{"compound": "TiCrP", "space_group": "P-62m", "method": "rMS-RPBEl", "density of electronic states g(E) within roughly 0.4 eV on either side of the Fermi level [states/eV per atom]": 0.610}
{"compound": "kesterite-type Cu2ZnGeS4", "system": "Se_Ge center, 1/4 substitution", "method": "DFT (PBEsol)", "substitutional energy [eV]": 2.5}
{"compound": "La2Cu2O5", "space_group": "Pbam", "system": "B substituting for Cu, 1 in 8", "method": "r2SCAN+SOC", "density of electronic states g(E) within roughly 0.4 eV on either side of the Fermi level [states/eV per atom]": 0.170}
{"compound": "NbPt2", "space_group": "Immm", "system": "Pb substituting for Pt, 1 in 18", "method": "DFT (r2SCAN)", "density of electronic states g(E) within roughly 0.4 eV on either side of the Fermi level [states/eV per atom]": 0.497}
{"compound": "NbRuRhAl", "system": "(110) surface slab, thickness ~8 Å, Ti replacing the outermost Al atoms", "method": "HSEsol", "density of electronic states g(E) within roughly 0.2 eV on either side of the Fermi level [states/eV per atom]": 0.599}
{"compound": "Ta6CrRu(100)", "space_group": "I4/mmm", "system": "slab thickness = 4.5 Å", "method": "hybrid DFT (HSE06)", "remark": "doubtful: it includes the strain energy of another functional's geometry", "surface energy γ [J/m²]": 3.0}
{"compound": "CaPtGa(11-20)", "space_group": "P-6m2", "system": "slab thickness = 4.3 Å", "method": "DFT (r2SCAN)", "vacuum work function [eV]": 3.2}
{"compound": "SrGeF6", "space_group": "R-3", "system": "Vac_F (q = 0) center, simulation box of 32 atoms", "method": "DFT (PBEsol)", "total spin magnetic moment of the cell [μB]": 1, "maximum atom-resolved spin moment [μB]": 0.185}